Computed values

Formula & Symmetry & Theory & Electron mass (in the ab plane) [m_e] & Electron mass (along c) [m_e] \\
\hline
ThK2P2 & P-3m1 & r²SCAN+rVV10 & 0.76 & 1.3 \\